| formula | space group | case | functional | magnetic moment of Ag at the transition state [μ_B] | saddle-point relaxation volume [Å^3] | nearest silver-hafnium distance at the transition state [Å] |
|---|---|---|---|---|---|---|
| Hf | P6₃/mmc | silver diffusion by exchange with a vacancy, substitutional on the Hf site, paired with V_Hf | r²SCAN | 0 | -14.3 | 2.78 |